DFT results

formula & space group & case & theory & remark & result \\
\hline
FeNi$_3$(110) [Pm$\bar{3}$m]/rubidium calcium fluoride (110) [Pm$\bar{3}$m] & - & - & r²SCAN+rVV10 & this method failed a lab check: work of separation & ideal work of separation (W$_{sep}$) 1.00 J/m^2 \\
RbDyO$_2$(10$\bar{1}$4) [R$\bar{3}$m]/germanium dioxide (110) [P4$_2$/mnm] interface & - & - & r²SCAN+rVV10 with HSE06 band edges & 4f levels left out & E$_v$(film) - E$_v$(substrate) 1.02 eV; E$_c$(film) - E$_c$(substrate) 2.31 eV \\
silicon(111) [Fd$\bar{3}$m]/magnesium germanium phosphide (110) [I$\bar{4}$2d] interface & - & - & r²SCAN+rVV10 with HSE06 band edges & - & E$_v$(film) - E$_v$(substrate) 0.958 eV; E$_c$(film) - E$_c$(substrate) -0.0115 eV \\
barium(110) bonded to beryllium oxide (10$\bar{1}$0) (wurtzite structure) & - & - & r²SCAN+rVV10 & - & equilibrium interface separation d$_{eq}$ 2.60 Å \\
nickel monosilicide (111) [Pnma]/titanium monosilicide (110) [Pnma], fit 3 & - & - & r²SCAN+rVV10 & - & ideal work of separation (W$_{sep}$) 3.25 J/m^2; minimum interfacial distance 2.19 Å; work function difference (film minus the substrate) 0.555 eV \\
calcium telluride (100) [Fm$\bar{3}$m]/HZO(001) [P2$_1$] [ferroelectric hafnia (100)] interface & - & - & r²SCAN+rVV10 with HSE06 band edges & - & E$_v$(film) - E$_v$(substrate) 3.73 eV; E$_c$(film) - E$_c$(substrate) 0.0393 eV \\
ordered Mg$_{0.2}$Zn$_{0.8}$Se & No. 156 & (10$\bar{1}$1) face & DFT-r2SCAN & - & surface energy γ 0.49 J/m^2 \\
P-3m1 BaMg2Sb2(0001) on F-43m GaAs(110), fit 4 & - & - & r²SCAN+rVV10 with HSE06 band edges & - & E$_v$(film) - E$_v$(substrate) 0.111 eV; E$_c$(film) - E$_c$(substrate) -0.0290 eV \\
MoSe2 on Cu2WS4 & - & - & r²SCAN+rVV10 & - & interfacial binding energy (E$_b$) 14.4 meV Å⁻²; interface spacing 3.34 Å; potential step due to the interface dipole -0.0222 eV \\
LaAsTe(001) [Pnma]/Ba$_3$As$_2$O$_8$(01$\bar{1}$2) [R$\bar{3}$m] interface & - & - & r²SCAN+rVV10 with HSE06 band edges & - & E$_v$(film) - E$_v$(substrate) 4.20 eV; E$_c$(film) - E$_c$(substrate) -1.62 eV \\
titanium digermanide (010) [Fddd]/iron trigallide (111) [P4$_2$/mnm], fit 2 & - & - & r²SCAN+rVV10 & this method failed a lab check: work of separation & ideal work of separation (W$_{sep}$) 2.16 J/m^2 \\
actinium(100) [Fm$\bar{3}$m]/Ba$_3$P$_2$O$_8$(0001) [R$\bar{3}$m] & - & - & r²SCAN+rVV10 & - & minimum interfacial distance 2.88 Å; interface dipole potential step ΔV 2.63 eV \\
ruthenium(0001) [P6$_3$/mmc]/FeAl$_6$(111) [Cmcm] & - & - & r²SCAN+rVV10 & - & ideal work of separation (W$_{sep}$) 4.38 J/m^2; minimum interfacial distance 2.38 Å; work function difference (film minus the substrate) 0.736 eV \\
gold(100) [Fm$\bar{3}$m]/cadmium selenide (10$\bar{1}$0) [P6$_3$mc], fit 4 & - & - & r²SCAN+rVV10 & - & minimum interfacial distance 2.56 Å; interface dipole potential step ΔV 0.125 eV \\
carbon(0001) [P6$_3$/mmc]/HgIn(11$\bar{2}$0) [R$\bar{3}$m] & - & - & r²SCAN+rVV10 & - & ideal work of separation (W$_{sep}$) 0.338 J/m^2; minimum interfacial distance 3.40 Å; work function difference (film minus the substrate) 0.256 eV \\
AlGaAs$_2$(001) [P$\bar{4}$m2] [zincblende (100)]/silver zinc tin sulfide (001) [I$\bar{4}$2m] interface & - & - & r²SCAN+rVV10 with HSE06 band edges & - & E$_v$(film) - E$_v$(substrate) 1.08 eV; E$_c$(film) - E$_c$(substrate) 1.51 eV \\